HSE06 hybrid DFT run on vacant O site with NH introduced, located close to where amorphous SiO2 meets amorphous InGaZnO4 in model 2, 0.5 Å into the a-InGaZnO4 from interface 1 (remark: one site in one model; the glass itself may hold the carrier; the passivant doesn't stay bonded at the defect; includes a wider rearrangement of the stack; this method missed its lab check) finished: transition level above valence band of amorphous InGaZnO4 (+3/+1) = 0.66 eV